Calculated properties

- OH-terminated α-cristobalite SiO$_2$(101) bearing 4.9 single Si–OH groups per square nanometer, C atom (in C2H5Al; bonded to 2 H and Al) of the adsorbed product of the step O-AlMe2* + H → O-AlMe(CH2)* + H2 (earlier: AlMe3 monomer binds at O-H and loses Me as CH4), adsorbed at a surface density of 0.61 × 10¹⁴ per cm²: HSE06 ΔSCF on r2SCAN+rVV10 geometries (remark: its lab check passed, but had no case like this; the product may have lower forms; less sure, as electrons probably drifted into a level that the hole pulls down; about the mean of a spin-split line) BE(C 1s) relative to E$_{vac}$ of the surface prior to adsorption (single-line experimental calibration) 289.91 eV
- pristine ruthenium (0001) substrate, C atom (in CO; bonded to O, and to 3 Ru of the surface) of reacted RuCpEt(CO)2 (split into C8H10ORu (on Ru) and CO (on Ru)), adsorbed at a surface density of 0.99 × 10¹⁴ per cm²: PBEsol ΔSCF on r2SCAN+rVV10 geometries (remark: its lab check passed, but had no case like this; other products may be lower) C 1s core-electron binding energy (CEBE) from E$_F$ on a scale anchored to one measured line 285.11 eV
- hydroxylated m-HfO$_2$($\bar{1}$11) slab with 2.3 singly coordinated and 2.3 bridge-bonded OH groups per nm² of surface, C atom (bonded to H, 2 C and Mg; one of 5 alike) of intact adsorbed MgCp2, adsorbed at a surface density of 0.76 × 10¹⁴ per cm²: HSE06 ΔSCF on r2SCAN+rVV10 geometries (remark: its lab check passed, but had no case like this; partly dissociated, with a bond stretched by over 18%) BE(C 1s) relative to E$_{vac}$ of the surface prior to adsorption (single-line experimental calibration) 288.56 eV